DFT results

an O vacancy near the interface of GeO2 on Ge(001), 0.9 Å into the amorphous GeO2 from interface 2, at a site bonded to 2 Ge by HSE (remark: one site in one model; a metastable level; this method missed its lab check) => (-1/-2) charge transition level above the Ge VBM 0.67 eV, E_c − E(-1/-2), Ge -0.01 eV, (-1/-2) charge transition level above the VBM of amorphous GeO2 3.87 eV, (-1/-2) charge transition level below the CBM of amorphous GeO2 1.32 eV